Within HSE06, a vacancy on the Si site near the SiO₂-on-4H-SiC(11̄00) interface (2.1 Å into the 4H-SiC from interface 2, at a site bonded to 4 C) (remark: one site in one model; the defect moves or rebonds away from this site) is found to have a net spin moment (charge state +2) of 0.00 μB and a shortest distance across the vacancy, C-C (charge state +2) of 1.48 Å.